The (110) surface of CuBO2 in I-42d (12.2 Å film) was studied in hybrid DFT (HSE06), where its mean distance to the nearest neighbour equals 1.600 Å, its distance between the film's outermost nuclei equals 11.54 Å and its shortest distance between two atoms equals 1.329 Å.
Within DFT (r2SCAN), La$_{3}$Cu$_{2}$ in #139 is found to have a lattice constant a of 3.669 Å, a lattice constant c of 19.95 Å, a density of 6.725 g/cm³, a mean distance to the nearest neighbour of 3.128 Å and a shortest distance between two atoms of 3.118 Å.
Within HSE12, SrCaGa$_{4}$O$_{8}$ in #44 is found to have a computed widest gap near the Fermi level of 5.266 eV and a computed gap between filled and empty levels of 5.266 eV.
Within r2SCAN+rVV10, Sn substituting for C (site 1 of 3) in Ge7Si4C3 in Cm (1 in 9) is found to have a density of states within about 0.4 eV of the Fermi level of 0.058 states/eV per atom.
Within hybrid DFT (HSE06), a (100)-oriented KAg$_{3}$Te$_{2}$ surface in #12 (15.7 Å slab) is found to have an ionization energy of 4.27 eV.
Within HISS, a two-dimensional structure of CoSb$_{2}$O$_{3}$Br$_{2}$ in #2 (1L) (remark: not the ground state) is found to have a mean electron mass of 0.48 m_e.
a (010)-oriented Ta$_{2}$Mo$_{2}$C$_{3}$ surface in #12 (7.7 Å slab) was studied in AM05, where its density of states within about 0.2 eV of the Fermi level equals 0.547 states/eV per atom.
Within DFT-PBEsol, a (110)-oriented YScAgCu surface in #216 (7.2 Å slab) is found to have a work function of 3.39 eV.
A neutral H interstitial in hcp Cd in P63/mmc (36-atom cell, from the pure elements) was studied in DFT-PBEsol (remark: doubtful: it relaxed to a cell whose proportions differ from the given one's by over 8%), where its defect formation energy equals 0.92 eV.
An aluminum dopant on a cobalt site (AlCo) in La$_{3}$CoBi in #166 (1/7 substitution) was studied in DFT (r2SCAN), where its lattice constant a equals 7.620 Å, its lattice constant c equals 9.417 Å, its mean distance from the doped site to its 6 nearest neighbours equals 2.908 Å and its change in volume per atom equals 5.161 %.
a (100)-oriented Pt$_{5}$Sn surface in #12 (16.7 Å slab) was studied in r2SCAN+SOC, where its density of states within about 0.2 eV of the Fermi level equals 0.842 states/eV per atom.
A neutral tin self-interstitial (Sn$_{i}$) in ScCuSnS$_{3}$ in #11 (36-atom supercell, referenced to the pure elements) was studied in DFT (LDA) (remark: doubtful: it includes the strain energy of another functional's geometry), where its defect formation energy equals 1.19 eV.
a (11$\bar{2}$0)-oriented MgPbF$_{6}$ surface in #148 (10.6 Å slab) was studied in DFT-PBEsol, where its ionization energy equals 9.37 eV.
A nitrogen dopant on an oxygen site (NO) in LuAlB$_{2}$O$_{6}$ in #148 (1/24 substitution) was studied in hybrid DFT (HSE06), where its computed widest gap near the Fermi level equals 3.691 eV, its computed gap between filled and empty levels equals 3.451 eV, its net spin moment of the cell equals 1 μB and its largest spin moment on one atom equals 0.491 μB.
CaAuCu$_{4}$ in #216 was studied in OFR2, where its density of states within about 0.4 eV of the Fermi level equals 0.409 states/eV per atom.
Within HISS, Ca2PtGe2 in C2/m is found to have a density of states within about 0.4 eV of the Fermi level of 0.301 states/eV per atom.